{"formula": "amorphous In-Ga-Zn oxide (In:Ga:Zn = 2:1:1)", "case": "hydroxyl's O at interstitial H (charge +1)", "xc": "r²SCAN with a full core hole", "remark": "such values missed their lab check; a learned potential made the glass; some sites aren't minima in HSE06; some sites include a lasting rearrangement of the glass", "shift of the centroid of the O K-edge absorption (relative to the same atom without the defect, mean over the 4 sites where it's bonded to 1 In, 1 Ga and 1 Zn) [eV]": 1.04, "shift of the centroid of the O K-edge absorption (relative to the same atom without the defect, mean over the 3 sites where it's bonded to 1 In and 2 Zn) [eV]": 1.03}
{"formula": "amorphous gallium-zinc oxide (1:2 Ga:Zn)", "case": "hydroxyl's O at interstitial H (charge +1)", "xc": "r²SCAN with half a core hole", "remark": "such values missed their lab check; a learned potential made the glass; most sites include a lasting rearrangement of the glass", "shift of the centroid of the O K-edge absorption (relative to the same atom without the defect, mean over 27 sites) [eV]": 1.29, "shift of the centroid of the O K-edge absorption (relative to the same atom without the defect, lowest of 27 sites) [eV]": 0.64, "shift of the centroid of the O K-edge absorption (relative to the same atom without the defect, highest of 27 sites) [eV]": 1.74, "scatter (1σ) of the shift of the centroid of the O K-edge absorption (over 27 sites) [eV]": 0.25, "shift of the centroid of the O K-edge absorption (relative to the same atom without the defect, mean over the 7 sites where it's bonded to 1 Ga and 1 Zn) [eV]": 1.30, "shift of the centroid of the O K-edge absorption (relative to the same atom without the defect, mean over the 6 sites where it's bonded to 1 Ga and 2 Zn) [eV]": 1.22}
{"formula": "a-InGaZnO4 at a low density of 4.75 g/cm³", "case": "hydroxyl's O at interstitial H (charge +1)", "xc": "r²SCAN with a full core hole", "remark": "such values missed their lab check; a learned potential made the glass; some sites aren't minima in HSE06; some sites include a lasting rearrangement of the glass", "shift of the centroid of the O K-edge absorption (relative to the same atom without the defect, mean over 33 sites) [eV]": 0.88, "shift of the centroid of the O K-edge absorption (relative to the same atom without the defect, lowest of 33 sites) [eV]": 0.52, "shift of the centroid of the O K-edge absorption (relative to the same atom without the defect, highest of 33 sites) [eV]": 1.36, "scatter (1σ) of the shift of the centroid of the O K-edge absorption (over 33 sites) [eV]": 0.22, "shift of the centroid of the O K-edge absorption (relative to the same atom without the defect, mean over the 4 sites where it's bonded to 1 Ga and 1 Zn) [eV]": 0.83, "shift of the centroid of the O K-edge absorption (relative to the same atom without the defect, mean over the 4 sites where it's bonded to 2 In) [eV]": 0.89}